First-principles data

Within GGA-PBEsol, an isolated sheet of Pt$_{3}$TaS$_{8}$ (remark: doubtful: it includes the strain energy of another functional's geometry) is found to have an alloy formation energy referenced to the corresponding TaS$_{2}$ and PtS$_{2}$ sheets of 105.5 meV atom⁻¹.
Within PET-OMAD-S (machine-learned potential), a sheet of TaPtS4 (remark: doubtful: the cell and its end members may not have kept one structure) is found to have an alloy formation energy referenced to the corresponding TaS$_{2}$ and PtS$_{2}$ sheets of 120.8 meV atom⁻¹.